First-principles data

B2GP-PLYP-D3(BJ)//ωB97X-D3(BJ) predicts that the gas-phase dissociative electron attachment e⁻ + AlMe(PH3) → Al(PH3)⁻ + CH3 (remark: not checked against measurements) has a thermochemical threshold energy at 0 K of 2.43 eV.
DFT (r2SCAN) predicts that vacancy-mediated migration of Mn in tantalum carbide (Fm-3m) (replacing carbon, with a carbon-site vacancy as its partner) (remark: not checked against measurements) has a solute-vacancy binding energy (positive if they attract) of 0.10 eV.
transition-state theory on rev-vdW-DF2//r2SCAN+rVV10 predicts that the reaction SiMe3(NMe2) → SiMe3* + NMe2* (with further changes of bonds; SiMe3(NMe2) = (dimethylamino)trimethylsilane) on amorphous HfO<sub>2</sub> with 6.7×10¹⁴ OH/cm² (in-plane cell area 1.19 nm², pressure of the gas 10 Pa) (remark: this method missed its lab check on sticking probabilities; one patch of a glass that a learned potential made; other bonds change too; the product can fall back, so it assumes a further step that takes 1 s; with estimated vibrations) has a log10 of the net rate per site in s⁻¹, ignoring competing reactions (150 °C) of -11.7, a log10 of the net rate per site in s⁻¹, ignoring competing reactions (250 °C) of -10.1, a log10 of the net rate per site in s⁻¹, ignoring competing reactions (350 °C) of -9.1 and a log10 of the net rate per site in s⁻¹, ignoring competing reactions (450 °C) of -9.3.
r2SCAN+rVV10 predicts that a full inhibitor layer of ethanol (bound by EtOH + OH* → C2H5O* + H2O) on model native oxide of Cu: Cu<sub>2</sub>O(100), bridging OH coverage 5.6 per nm² (supercell area 1.43 nm², surface density 5.6 molecules per nm²) has a diameter of the widest opening once the most weakly held molecule is removed of 3.1 Å, a fraction of the surface covered by the molecules' van der Waals spheres of 0.93, a diameter of the widest opening of 0.6 Å and a mean height of the molecules' top atoms above the surface of 2.8 Å.
r2SCAN+rVV10 on r2SCAN geometries predicts that an extra K atom in amorphous Al3O3N (charge +1, mean over cells) (remark: not checked against measurements; a learned potential made the glass; a lower path may be missing) has a barrier to migrate 10 Å from its lowest site of 3.76 eV.
r2SCAN-D4//ωB97X-D3(BJ) predicts that an intermediate in the gas-phase exchange of ligands between NbCl<sub>5</sub> and AlH(CH<sub>3</sub>)<sub>2</sub> to give NbHCl<sub>4</sub> and Al(CH<sub>3</sub>)<sub>2</sub>Cl (singlet state, after bond formation but before bond cleavage) (remark: not checked against measurements) has an enthalpy at 298 K relative to the separated reactants of -134.7 kJ/mol.
RPBE + harmonic transition-state theory on rescaled r2SCAN geometries and vibrations predicts that O interstitial migration in titanium (P6<sub>3</sub>/mmc) (along the axis of easiest diffusion, little anisotropy) (remark: the same calculation in r2SCAN missed its lab check on diffusivities) has a log10 of the diffusivity in m²/s (100 °C) of -32.0, a log10 of the diffusivity in m²/s (400 °C) of -20.5, a log10 of the diffusivity in m²/s (800 °C) of -15.1, an activation energy of diffusion (Arrhenius slope at 400 °C) of 1.92 eV and a log10 of the diffusion prefactor D0 in m²/s (400 °C) of -6.1.
r2SCAN+rVV10 gives (benzene)(1,3-cyclohexadiene)ruthenium adsorbed on amorphous SiO<sub>2</sub> with 4.1×10¹⁴ OH/cm² (A = 1.45 nm² per cell) (remark: one patch of a glass that a learned potential made; the slab has a lower form) a change in the cell's dipole moment on adsorption (positive if its positive end points outward) of 0.21 e Å, a zero-point correction to the adsorption energy of 0.05 eV and a harmonic entropy of adsorption (250 °C, 1 bar) of -191 J/(mol K).
r2SCAN+rVV10 gives polar orthorhombic (Pca21) HfO2 with Sm on 18.8% of the cation sites and compensating vacancies on 4.69% of the O sites (stress-free, one quasi-random Hf26Sm6O61 cell) (remark: the polar phase is strongly distorted) a mean Bader charge of Sm of 2.21 e, a mean Bader charge of Hf of 2.72 e and a mean Bader charge of O of -1.38 e.
optB88-vdW//rev-vdW-DF2 gives the reaction Al(CH2CHCH2)(N(CH3)2)2* → Al(N(CH3)2)2* + CH2CHCH2* on Al/Co-terminated CoAl(110) (remark: the same calculation in rev-vdW-DF2 missed its lab check) an energy of the transition state relative to the gas-phase reactant of -2.74 eV.
r2SCAN+rVV10 gives ZrO<sub>2</sub> (polar orthorhombic Pca2₁) doped with Y on 6.25% of the cation sublattice and charge-balanced by vacancies on 1.56% of O sites ((001) film, ε<sub>xx</sub> = ε<sub>yy</sub> = -2%, single SQS cell (Zr<sub>30</sub>Y<sub>2</sub>O<sub>63</sub>)) a mean Bader charge of Y of 2.23 e, a mean Bader charge of Zr of 2.68 e and a mean Bader charge of O of -1.35 e.
PBEsol on HSE06 geometries gives C on Si's site next to interstitial N in diamond cubic Si (Fd-3m) (charge 0, spin 1/2, about C1 symmetry) a net spin on all the C atoms of 0.03 electrons, a net spin on all the N atoms of 0.01 electrons and a net spin on all the Si atoms of 0.95 electrons.